Computed values

Q: What does CCSD(T)//PBE0-D3(BJ) give for the gas-phase reaction MoF5 + SiH4 → MoHF4 + SiH3F (remark: not checked against measurements)?
A: The single-step enthalpy of the transition state relative to separated reactants at 298 K is 42.6 kJ/mol.

Q: What does PBE0-D3(BJ) give for the gas-phase reaction SiH3(iPr) → SiH4 + propene (remark: not checked against measurements)?
A: The ΔH‡ (298 K), one step is 317.7 kJ/mol and the ΔS‡ (298 K, 1 bar), one step is -6 J/(mol K).

Task: estimate the PBE0-D3(BJ)//ωB97X-D3(BJ) (ωB97X-V for some structures) result for the gas-phase reaction between WOF4 and CH3OH yielding the addition product W(CH3O)(OH)F4 (remark: not checked against measurements).
Answer: enthalpy of activation at 298 K (singlet pathway, from separated reactants) 39.5 kJ/mol

Q: What does PBE0-D3(BJ) give for the gas-phase reaction AlH2(SMe) → AlH + MeSH (remark: not checked against measurements)?
A: The ΔH‡ (298 K), one step is 246.9 kJ/mol and the ΔS‡ (298 K, 1 bar), one step is 4 J/(mol K).

Q: What does ωB97M-V//PBE0-D3(BJ) give for the gas-phase reaction Zr(OEt)4 + H2S → Zr(OEt)3(SH) + EtOH (remark: not checked against measurements; the saddle lies below the separated products; the barrier from the reactants' complex may be much higher)?
A: The single-step enthalpy of the transition state relative to separated reactants at 298 K is 11.0 kJ/mol, the single-step Gibbs energy of the transition state relative to separated reactants at 298 K and 1 bar is 59 kJ/mol, the single-step Gibbs energy of the transition state relative to separated reactants at 500 K and 1 bar is 91 kJ/mol and the single-step Gibbs energy of the transition state relative to separated reactants at 700 K and 1 bar is 123 kJ/mol.

Q: What does PBE0-D3(BJ) give for the gas-phase reaction VH4 + NH3 → VH3(NH2) + H2 (remark: not checked against measurements; the reactants first form a complex; the barrier from the reactants' complex may be much higher)?
A: The single-step enthalpy of the transition state relative to separated reactants at 298 K is -61.2 kJ/mol and the S(TS) − ΣS(separated reactants) at 298 K and 1 bar, one step is -140 J/(mol K).

Task: estimate the CCSD(T)//PBE0-D3(BJ) result for the gas-phase reaction BH3 + NH3 → BH2(NH2) + H2 (remark: not checked against measurements; the barrier from the reactants' complex may be much higher).
Answer: single-step enthalpy of the transition state relative to separated reactants at 298 K 38.2 kJ/mol

Q: What does r2SCAN-D4//PBE0-D3(BJ) give for the gas-phase reaction AsBr3 + NH3 → AsBr2(NH2) + HBr (remark: not checked against measurements; the saddle lies below the separated products; the barrier from the reactants' complex may be much higher)?
A: The single-step enthalpy of the transition state relative to separated reactants at 298 K is 28.9 kJ/mol.

Task: estimate the ωB97M-V//ωB97X-D3(BJ) result for the gas-phase reaction Mo(cyclo[CH2CHCHCHCHCHCH])(CO)2 + HOSiH2OSiH2OH → MoH(cyclo[CH2CHCHCHCHCHCH])(OSiH2OSiH2OH)(CO)2 (second reactant: a molecular model of a pair of neighbouring silanols; surface modeled: silica) (remark: not checked against measurements; a proton relay through the neighboring OH wasn't searched, and can be far lower).
Answer: enthalpy of activation at 298 K (singlet pathway, from separated reactants) -11.2 kJ/mol

Q: What does r2SCAN-D4//ωB97X-D3(BJ) give for the gas-phase addition WOCl4 + N2H4 → W(NH2NH)(OH)Cl4 (remark: not checked against measurements)?
A: The enthalpy of activation at 298 K (singlet pathway, from separated reactants) is 25.3 kJ/mol.

Q: What does ωB97M(2)//PBE0-D3(BJ) give for the gas-phase reaction MoOBr4 + H2 → Mo(O)HBr3 + HBr (remark: not checked against measurements)?
A: The single-step enthalpy of the transition state relative to separated reactants at 298 K is 119.1 kJ/mol.

Q: What does PBE0-D3(BJ)//ωB97X-D3(BJ) give for the gas-phase reaction Hf(CH3O)(MeCp)2(CH3) + Si(OH)(NH2)3 → Hf(OSi(NH2)3)(MeCp)2(CH3) + CH3OH (second reactant: a molecular model of a silanol on nitride; surface modeled: silicon nitride) (remark: not checked against measurements)?
A: The enthalpy of activation at 298 K (singlet pathway, from separated reactants) is -11.1 kJ/mol.

Task: estimate the PBE0-D3(BJ) result for the gas-phase reaction TiH(NEt2)3 → Ti(NEt2)2 + HNEt2 (remark: not checked against measurements; the saddle lies below the separated products; the products need a change of spin).
Answer: ΔH‡ (298 K), one step 198.6 kJ/mol and ΔS‡ (298 K, 1 bar), one step 7 J/(mol K)

Task: estimate the CCSD(T)//ωB97X-D3(BJ) result for the gas-phase abstraction ZnCl2 + SiH3 → ZnCl + SiH3Cl (remark: the same calculation in ωB97M-V missed its lab check on activation energies; its basis overbinds saddles with such heavy atoms, so the barrier is probably too low).
Answer: enthalpy of activation at 298 K (doublet pathway, from separated reactants) 16.0 kJ/mol

Task: estimate the r2SCAN-D4//PBE0-D3(BJ) result for the gas-phase reaction Rh(iPr-amd)3 + H2 → RhH(iPr-amd)2 + HiPr-amd (iPr-amd: N,N'-diisopropylacetamidinato) (remark: not checked against measurements; oxidative addition wasn't searched).
Answer: single-step enthalpy of the transition state relative to separated reactants at 298 K 120.2 kJ/mol

Q: What does r2SCAN-D4//ωB97X-D3(BJ) give for the gas-phase reaction Al(CH3)3 + Si(NH2)(OSiH3)3 → Al(NHSi(OSiH3)3)(CH3)2 + CH4 (second reactant: a molecular model of an amino group on oxide; surface modeled: silicon oxynitride) (remark: not checked against measurements)?
A: The enthalpy of activation at 298 K (singlet pathway, from separated reactants) is -14.1 kJ/mol.

Task: estimate the r2SCAN-D4//ωB97X-D3(BJ) result for the gas-phase reaction SiCl(CH3)3 + HCOOH → Si(CH3)3(OCHO) + HCl (remark: the same calculation in ωB97M-V missed its lab check on activation energies).
Answer: enthalpy of activation at 298 K (singlet pathway, from separated reactants) 87.8 kJ/mol

Task: estimate the CCSD(T)//PBE0-D3(BJ) result for the gas-phase reaction AlCl2(OEt) → AlHCl2 + MeCHO (remark: not checked against measurements; the saddle lies below the separated products).
Answer: ΔH‡ (298 K), one step 150.6 kJ/mol

Task: estimate the CCSD(T)//ωB97X-D3(BJ) result for the gas-phase ligand exchange Al(CH3)2Cl + SiH2Cl2 → Al(CH3)Cl2 + SiH2ClCH3 (remark: not checked against measurements).
Answer: enthalpy of activation at 298 K (singlet pathway, from separated reactants) 80.5 kJ/mol

Task: estimate the r2SCAN-D4//ωB97X-D3(BJ) result for the gas-phase reaction MoO2Br2 + Si(OH)(NH2)3 → MoO2(OSi(NH2)3)Br + HBr (second reactant: a molecular model of a silanol on nitride; surface modeled: silicon nitride) (remark: not checked against measurements; the saddle lies below the separated products; another of the model's groups binds in the highest saddle, which may lie too low).
Answer: enthalpy of activation at 298 K (singlet pathway, from separated reactants) -16.0 kJ/mol

Task: estimate the CCSD(T)//PBE0-D3(BJ) result for the gas-phase reaction InMe2(O2CH) → InHMe2 + CO2 (remark: not checked against measurements).
Answer: ΔH‡ (298 K), one step 155.7 kJ/mol

Q: What does ωB97M-V//ωB97X-D3(BJ) give for SiCl(CH3)3 + AlH3 → SiH(CH3)3 + AlH2Cl (gas-phase ligand exchange) (remark: not checked against measurements)?
A: The enthalpy of activation at 298 K (singlet pathway, from separated reactants) is 10.3 kJ/mol.

Task: estimate the ωB97M-V//PBE0-D3(BJ) result for the gas-phase reaction SnH3(OMe) → SnH2 + MeOH (remark: not checked against measurements).
Answer: ΔH‡ (298 K), one step 198.5 kJ/mol, single-step Gibbs free energy barrier at 298 K and 1 bar 198 kJ/mol, single-step Gibbs free energy barrier at 500 K and 1 bar 197 kJ/mol and single-step Gibbs free energy barrier at 700 K and 1 bar 197 kJ/mol

Task: estimate the CCSD(T)//ωB97X-D3(BJ) result for the gas-phase protolysis SiHCl3 + HN(CH3)2 → SiCl3N(CH3)2 + H2 (remark: the same calculation in ωB97M-V missed its lab check on activation energies).
Answer: enthalpy of activation at 298 K (singlet pathway, from separated reactants) 126.9 kJ/mol

Task: estimate the CCSD(T)//ωB97X-D3(BJ) result for the reaction HfF4(g) + SiH4(g) → Hf(SiH3)F3(g) + HF(g) (remark: not checked against measurements; the saddle lies below the separated products; its basis overbinds saddles with such heavy atoms, so the barrier is probably too low).
Answer: enthalpy of activation at 298 K (singlet pathway, from separated reactants) 202.3 kJ/mol

Task: estimate the r2SCAN-D4//ωB97X-D3(BJ) result for the gas-phase abstraction Rh(Me-amd)(CO)2 + H → Rh(CH3NC(CH2)NCH3)(CO)2 + H2 (Me-amd: N,N'-dimethylacetamidinate) (remark: the same calculation in ωB97M-V missed its lab check on activation energies).
Answer: enthalpy of activation at 298 K (doublet pathway, from separated reactants) 0.0 kJ/mol

Q: What does r2SCAN-D4//PBE0-D3(BJ) give for the gas-phase reaction SiF3CH3 → CH3F + SiF2 (remark: the same calculation in ωB97M-V missed its lab check on main-group barriers)?
A: The enthalpy of activation at 298 K for a single step is 496.4 kJ/mol.

Q: What does r2SCAN-D4//PBE0-D3(BJ) give for the gas-phase reaction Ti(C5Me5)(NMe2)3 → Ti(C5Me5)H(NMe2)2 + MeN=CH2 (remark: not checked against measurements)?
A: The ΔH‡ (298 K), one step is 202.8 kJ/mol.

Task: estimate the PBE0-D3(BJ) result for the gas-phase reaction ZnH(OtBu) → Zn + tBuOH (remark: not checked against measurements).
Answer: ΔH‡ (298 K), one step 255.2 kJ/mol and ΔS‡ (298 K, 1 bar), one step 17 J/(mol K)

Task: estimate the r2SCAN-D4//PBE0-D3(BJ) result for the gas-phase reaction Al(CH3CH(CH2)CH3)2(CH2CHCH2) → Al(CH3CH(CH2)CH3)(CH2CHCH2)(CH3) + CH3CHCH2 (remark: the same calculation in ωB97M-V missed its lab check on main-group barriers; a bond opens before this saddle, over an unknown barrier).
Answer: enthalpy of activation at 298 K for a single step 136.8 kJ/mol

Q: What does PW6B95-D3(BJ)//ωB97X-D3(BJ) give for the gas-phase silylation Ni(CH2CHCH2)2 + SiH4 → Ni(CH2CHCH2)(SiH3) + CH3CHCH2 (remark: not checked against measurements; the saddle lies below the separated products)?
A: The enthalpy of activation at 298 K (singlet pathway, from separated reactants) is 68.7 kJ/mol.

Task: estimate the ωB97M(2)//PBE0-D3(BJ) result for the gas-phase reaction Sn(NEt2)2 → Sn(NHEt)(NEt2) + C2H4 (remark: not checked against measurements).
Answer: ΔH‡ (298 K), one step 255.8 kJ/mol